Simulation summary

At the HSEsol+SOC level, orthorhombic Rh2Sn [Pnma] shows a theoretical band gap of 0.00 eV.